Simulation summary

We ran HSE06+D3 on tetragonal ordered AlSb0.5P0.5 [I-42d] and found that its magnetization M is 0.00 μ_B/atom. When trigonal Li2CdO2 [P-3m1] is calculated with DFT-r2SCAN, the magnetization M is 0.00 μ_B/atom. When tetragonal YPdGa5 [P4/mmm] is calculated with DFT-r2SCAN, the magnetization M is 0.00 μ_B/atom. We ran r2SCANh on α-BiFeO3 and found that its magnetization M is 0.00 μ_B/atom. In experiments on BiFeO3 (perovskite), the saturation moment per atom is 0.01 μB (in a saturating field, 5 K, weak ferromagnetism of canted antiferromagnet, epitaxial film, SQUID magnetometry).